DFT results

Compound & Space group & Case & Theory & Remark & Result & experiment \\
\hline
orthorhombic TiNiSi & Pnma & Ge substituting for Si, 1 in 8 & PBEsol & - & length of lattice vector a 6.103 Å; length of lattice vector b 3.636 Å; lattice parameter c 6.967 Å; mean distance between the dopant and its 9 nearest neighbours 2.495 Å; change in cell volume per atom 0.674 % & - \\
Zn$_2$Cd$_3$S$_3$Se$_2$ & Cm & - & r2SCAN & - & theoretical largest eigenvalue gap in the neighborhood of the Fermi level 1.590 eV; theoretical ε(lowest unoccupied) − ε(highest occupied) 1.590 eV & - \\
WSe$_2$ & - & W-site Ga in a sheet, 1 in 12 & HSE06 & doubtful: the run may have ended in a false, metastable or unconverged electronic or spin state & theoretical largest eigenvalue gap in the neighborhood of the Fermi level 0.679 eV; theoretical ε(lowest unoccupied) − ε(highest occupied) 0.453 eV; net magnetic moment of the simulation cell (spin only) 1 Bohr magnetons; highest spin moment of any atom 0.120 Bohr magnetons & - \\
R8 Ge (11$\bar{2}$0) & R$\bar{3}$ & 11.1 Å film, hydrogen-capped & PBE & - & ionization potential 4.3 eV & - \\
NbSiAs & - & (100) film, about 10 Å thick, with Ge for the outermost As & r2SCAN & - & E$_{vac}$ − E$_F$ 4.5 eV & - \\
TiCo2Al & P4/mmm & (110) surface, 8.3 Å film & vdW-DF-cx & doubtful: it includes the strain energy of another functional's geometry & surface energy 2.2 J/m² & - \\
anatase-type ZrO$_2$ (110) & - & 5.6 Å film & PBE & - & surface energy 1.3 J/m² & ZrO2 (monoclinic, P21/c): mean surface energy = 3.4 J/m² (surface enthalpy, anhydrous surface, averaged over facets, calorimetry on nanoparticles) \\
IrLaGe$_3$ (100) & I4mm & 4.5 Å film & r2SCAN & doubtful: it includes the strain energy of another functional's geometry & surface energy 1.1 J/m² & - \\
GeSi$_2$N$_4$ & Imma & N-site C (next to 1 Ge and 3 Si), 1 in 16 & r2SCAN & - & energy of substitution 3.8 eV & - \\
GaLu$_3$O$_6$ & R$\bar{3}$ & Ga-site Cd (site 2 of 2), 1 in 4 & r2SCAN+rVV10 & - & net magnetic moment of the simulation cell (spin only) 1 Bohr magnetons; highest spin moment of any atom 0.101 Bohr magnetons & - \\
HfSiO$_4$ (110) & I4$_1$/amd & 4.7 Å film & r2SCAN+D3(BJ)-ATM & - & electron affinity χ 3.6 eV & - \\
Ni$_4$MgCaO$_8$ & I$\bar{4}$ & - & SevenNet-0 (machine-learned potential) & - & elastic-constant Debye temperature T$_D$ 323.1 K & - \\
FeB-type MnB (001) & Pnma & 4.1 Å film & vdW-DF-C09 & doubtful: it includes the strain energy of another functional's geometry & surface energy 3.9 J/m² & - \\
CdPbO2 & P4mm & sheet, 4 layers & PBE0@PBE & doubtful & electron affinity χ 2.2 eV & - \\
Ag$_2$BrI & R3m & Br-site S, 1 in 7 & PBEsol & - & length of lattice vector a 4.422 Å; lattice parameter c 21.63 Å; mean distance between the dopant and its 4 nearest neighbours 2.387 Å; change in cell volume per atom -2.210 % & - \\
In$_2$AsP & P3m1 & In-site Cd (next to 1 As and 3 P), 1 in 18 & r2SCAN & - & energy of substitution 1.0 eV & - \\
PbCl$_2$ (110) & Fm$\bar{3}$m & 4.9 Å film & PBEsol & - & ionization potential 6.8 eV & - \\
Hf3ZrO8 & P-4m2 & - & PBEsol & - & theoretical largest eigenvalue gap in the neighborhood of the Fermi level 4.298 eV; theoretical ε(lowest unoccupied) − ε(highest occupied) 4.298 eV & - \\
NiCoFe (100) & I4mm & 3.7 Å film & PBEsol & - & average DOS within approximately ±0.2 eV of the Fermi level 1.215 states/eV per atom; spin polarization ratio near the Fermi energy -73.66 %; highest spin moment of any atom 2.804 Bohr magnetons & - \\
PbSn$_3$Te$_4$ & Pm$\bar{3}$m & - & PBE & doubtful: the cell and its end members may not have kept one structure & mixing enthalpy with respect to Fm$\bar{3}$m SnTe and Fm$\bar{3}$m PbTe 4.701 meV/atom & - \\
KSbS$_2$ (001) & C2/c & 8.9 Å film & PBE+D3(BJ) & - & electron affinity χ 3.3 eV & - \\
Pt4GeSi & C2/m & - & PBEsol & - & bulk modulus B 216 GPa & - \\
Y2TaNbO8 & P1 & - & LDA & doubtful: it includes the strain energy of another functional's geometry & mixing enthalpy with respect to P21 YNbO$_4$ and P21 YTaO$_4$ -0.037 meV/atom & - \\
GaIn$_2$Sb$_3$ (11$\bar{2}$0) & P3m1 & 4.5 Å film & LDA & - & ionization potential 4.9 eV & - \\